{"formula": "4H-carborundum", "case": "pair made of fluorine replacing carbon and phosphorus replacing silicon, 4H polytype, charge +1, spin 1/2, on the hexagonal site of Si and the quasi-cubic site of C, about C1 symmetry, nucleus: C with 1 P at 1.87 Å and 3 Si at 1.88 to 1.91 Å, 4.88 Å from the atom with the most spin", "xc": "r2SCAN on HSE06 geometries", "remark": "in a test radical the isotropic part was over 25% off the all-electron value", "A_iso(¹³C) [MHz]": 35.7, "dipolar part of the ¹³C hyperfine interaction, (A∥ − A_iso)/2 [MHz]": 2.55}
{"formula": "cubic diamond (carbon)", "case": "chlorine substitutional, charge 0, spin 3/2, about C2v symmetry, nucleus: C with 4 C at 1.52 to 1.55 Å, 2.29 Å from the atom with the most spin, mean of 4 alike", "xc": "PBEsol on HSE06 geometries", "remark": "the ground state is unsure", "A_iso(¹³C) [MHz]": 11.2, "dipolar part of the ¹³C hyperfine interaction, (A∥ − A_iso)/2 [MHz]": 0.93, "integrated spin magnetization in the atom's Voronoi volume [electrons]": 0.028}